- B2 Sc1 Tc1 (No. 62): PBEsol, quasi-harmonic to first order mean Grüneisen parameter at 300 K by PBEsol 1.37, thermal pressure coefficient at 300 K by PBEsol 3.72 MPa/K, thermal expansion along a at 300 K by PBEsol 6.1 10⁻⁶/K, thermal expansion along b at 300 K by PBEsol 6.3 10⁻⁶/K, thermal expansion along c at 300 K by PBEsol 5.0 10⁻⁶/K
- TlTaI2Cl6 (P-1): r2SCAN+rVV10 lowest optical vibration at Γ 13 cm⁻¹, highest vibration at Γ, with the longitudinal shift 379 cm⁻¹